Computed values

rubidium thallium indium telluride Rb2TlInTe4 (I-4) by r²SCAN+rVV10 => calculated density 5.05 g/cm3, energy above the convex hull of competing phases 76 meV/atom
RbNaGd2O4 (Cmcm) by DFT (PBE) => calculated density 6.02 g/cm3, cohesive energy 5.26 eV per atom